Simulation summary

Compound & System & Method & Remark & Forward barrier E$_a$,fwd, referenced to the adsorbed reactant [eV] \\
\hline
reaction SiCH3* → CH3* + Si* on Si-terminated NbSi2(10-12) precovered with 9.8 C per nm² & A = 1.53 nm² & RPBE//rev-vdW-DF2 & the surface itself rearranges; the layer rearranges into a lower form than its reference; the layer has a lower arrangement that the search missed; counts from the reactant's rearranged layer; the top may be too high, as its layer is in a higher form than the reactant's; the search may have missed a lower arrangement of the layer; may include a further rebuilding of the surface; the layer is metastable & 1.76 \\